Calculated properties

According to RPBE//rev-vdW-DF2, SiH3 adsorbed on Rh(211) precovered with 3.7 Si per nm² (1.07 nm² cell) (remark: the same calculation in rev-vdW-DF2 missed its lab check on clean surfaces; an adsorbed state may be short-lived; a bond is so stretched that an adsorbate may be little more than its pieces) has a ΔΔE_ads vs. clean surface (positive = weaker binding) of 0.14 eV.